| formula | system | functional | remark | stable charge state q at EF = EV (In0.5Ga0.5As) [e] | most stable defect charge when the Fermi energy is at the bottom of the In0.5Ga0.5As conduction band [e] |
|---|---|---|---|---|---|
| an As vacancy with added 2 H near the interface of Al2O3 on cation-terminated In0.5Ga0.5As(001) | 2.0 Å into the In0.5Ga0.5As from interface 1, the upper cation-terminated (001) face of In0.5Ga0.5As against Al2O3 | TASK | one site in one model; shallow levels aren't counted; includes a wider rearrangement of the stack | 1 | -1 |